First-principles data

With r²SCAN, we obtain for the Rh-Ir-Al compound RhIr₂Al₃ in P4/mmm a formation energy of -1.08 eV/atom.
With r²SCAN, we obtain for the La-Ni-Pt compound La₃NiPt₃ in Imm2 a formation energy of -1.03 eV/atom.
Calculations on the Cr-Co compound CrCo₇ in Fm3̄m with r²SCAN yield a formation energy of 0.13 eV/atom.
Calculations on Rb2Mg5As4 in Cmcm with r2SCAN+rVV10 yield a formation energy of -0.83 eV/atom.
Calculations on C₁₀H₁₀CuN₂O₆P₂ in P1̄ with r2SCAN+rVV10 yield a formation energy of -0.58 eV/atom.
With r²SCAN, we obtain for the Ba-La-Cu compound BaLa₂Cu₆ in P6/mmm a formation energy of -0.09 eV/atom.
With r2SCAN+U, we obtain for Sr2Mn(CO3)F5 in P21/c a formation energy of -3.08 eV/atom.
Calculations on the Pt-Au-Zn compound PtAu₂Zn₂ in Cmmm with r²SCAN yield a formation energy of -0.34 eV/atom.
With r²SCAN, we obtain for AgTa₃S₆ (silver tantalum sulfide) in P6₃/mcm a formation energy of -1.09 eV/atom.
With r²SCAN, we obtain for Sn₄GeS₅ in I4 a formation energy of -0.34 eV/atom.
With r²SCAN, we obtain for Ba₂MgSbO₆ in R3̄m a formation energy of -2.40 eV/atom.
With r2SCAN+rVV10, we obtain for Na₂LiTaSe₄ (sodium lithium tantalum selenide) in P4̄2m a formation energy of -1.09 eV/atom.
With r²SCAN, we obtain for Rb₃ReF₈ (rubidium rhenium fluoride) in P6₃mc a formation energy of -2.79 eV/atom.
Calculations on the Ca-Cu-Sn compound CaCuSn in P6̄m2 with r²SCAN yield a formation energy of -0.47 eV/atom.
With r²SCAN, we obtain for the Ba-Rh-Ga compound Ba₂Rh₂Ga₃ in C2/m a formation energy of -0.61 eV/atom.
Calculations on CuS2Br in P21/c with r2SCAN+rVV10 yield a formation energy of -0.25 eV/atom.